[r2SCAN] tetragonal Fe4Ta3Ti (P4/mmm): resistivity times mean free path along worst axis = 18.1 ×10⁻¹⁶ Ω m², spin polarisation of current = 49 %
[r2SCAN] monoclinic Ir5NiV6 (P2/m): resistivity times mean free path along worst axis = 18.5 ×10⁻¹⁶ Ω m²
[r2SCAN] Ca2MgZn4In3 (P-4m2): resistivity times mean free path along worst axis = 18.2 ×10⁻¹⁶ Ω m²
[r2SCAN] orthorhombic Bi2PPd3 (Cmcm): resistivity times mean free path along worst axis = 19.8 ×10⁻¹⁶ Ω m²
[r2SCAN] Sc4RhGa3 (P4/mmm): resistivity times mean free path along worst axis = 27.5 ×10⁻¹⁶ Ω m²
[r2SCAN] tetragonal Au2YZn6 (P4/mmm): resistivity times mean free path along worst axis = 13.1 ×10⁻¹⁶ Ω m²
[r2SCAN] tetragonal AgMgPd2 (P4/mmm): resistivity times mean free path along worst axis = 13.8 ×10⁻¹⁶ Ω m²
[r2SCAN] tetragonal Au2Pd4Y (I4/mmm): resistivity times mean free path along worst axis = 20.0 ×10⁻¹⁶ Ω m²
[r2SCAN] Zn2Sb (C2/m): resistivity times mean free path along worst axis = 23.2 ×10⁻¹⁶ Ω m²
[r2SCAN] La5Ga2Bi (I4/mcm): resistivity times mean free path along worst axis = 47.8 ×10⁻¹⁶ Ω m², spin polarisation of current = 11 %
[r2SCAN] Ti6Ni5Pd (C2/m): resistivity times mean free path along worst axis = 31.8 ×10⁻¹⁶ Ω m²
[r2SCAN] hexagonal BCoNb (P-62m): resistivity times mean free path along worst axis = 53.3 ×10⁻¹⁶ Ω m²
[r2SCAN] orthorhombic Au3Ca3Zn8 (Immm): resistivity times mean free path along worst axis = 18.0 ×10⁻¹⁶ Ω m²
[r2SCAN] Ba2NiP3 (P21/c): resistivity times mean free path along worst axis = 73.5 ×10⁻¹⁶ Ω m²
[r2SCAN] tetragonal As4Ni3RhSr2 (P-4m2): resistivity times mean free path along worst axis = 47.3 ×10⁻¹⁶ Ω m²
[r2SCAN] monoclinic BiGa4In2 (P2/m): resistivity times mean free path along worst axis = 16.6 ×10⁻¹⁶ Ω m²
[r2SCAN] orthorhombic LaRu (Pnma): resistivity times mean free path along worst axis = 58.4 ×10⁻¹⁶ Ω m²
[r²SCAN+rVV10] Ca6AuBi5 (Cmmm): resistivity times mean free path along worst axis = 22.1 ×10⁻¹⁶ Ω m²
[r2SCAN] hexagonal CGeMn2 (P63/mmc): resistivity times mean free path along worst axis = 74.8 ×10⁻¹⁶ Ω m²
[r2SCAN] orthorhombic Al12FeMn (Amm2): resistivity times mean free path along worst axis = 58.4 ×10⁻¹⁶ Ω m²
[r2SCAN] orthorhombic Pr2Sc3Si4 (Pnma): resistivity times mean free path along worst axis = 44.3 ×10⁻¹⁶ Ω m²
[r2SCAN] monoclinic LaPd3Sn2 (C2/m): resistivity times mean free path along worst axis = 32.1 ×10⁻¹⁶ Ω m²
[r2SCAN] Ca6Au5P (Cmmm): resistivity times mean free path along worst axis = 34.9 ×10⁻¹⁶ Ω m²
[r2SCAN] tetragonal AlFe2GaMn2W2 (P-4m2): resistivity times mean free path along worst axis = 70.4 ×10⁻¹⁶ Ω m²
[r2SCAN] orthorhombic Ag2RhY3 (Cmmm): resistivity times mean free path along worst axis = 15.3 ×10⁻¹⁶ Ω m²
[r2SCAN] trigonal C2SSc6 (P-31m): resistivity times mean free path along worst axis = 27.8 ×10⁻¹⁶ Ω m²
[r2SCAN] orthorhombic EuGa3LaO7 (Cmm2): resistivity times mean free path along worst axis = 236 ×10⁻¹⁶ Ω m², spin polarisation of current = -7 %
[r2SCAN] tetragonal Ni2PrSn2 (I4/mmm): resistivity times mean free path along worst axis = 13.4 ×10⁻¹⁶ Ω m²
[r2SCAN] hexagonal Am2Ge (P-62m): resistivity times mean free path along worst axis = 84.4 ×10⁻¹⁶ Ω m², spin polarisation of current = 38 %
[r²SCAN+U] Ag3CrBr2F6 (P-1): resistivity times mean free path along worst axis = 165 ×10⁻¹⁶ Ω m²
[r2SCAN] orthorhombic Ru7V3 (Immm): resistivity times mean free path along worst axis = 17.7 ×10⁻¹⁶ Ω m²
[r2SCAN] monoclinic AlFe3 (P2/m): resistivity times mean free path along worst axis = 11.5 ×10⁻¹⁶ Ω m², spin polarisation of current = 67 %